Calculated properties

| crystal | symmetry | theory | result |
|---|---|---|---|
| Sn$_{2}$Ca$_{2}$Li$_{2}$Te$_{5}$ | P$\bar{3}$m1 | G0W0 with spin-orbit coupling | theoretical band-gap energy 1.16 eV |
| (10$\bar{1}$4) MoMgCaBaO$_{6}$ surface | R3 | r²SCAN | specific surface energy 1.16 J m-2 |
| InAlTe2 | P63mc | HSE | cell volume per atom 36.4 Å³ per atom |
| IrIn$_{2}$O$_{6}$ | P4$_{2}$/mnm | r²SCAN | modulus of rigidity (G) 62 GPa; E 168 GPa |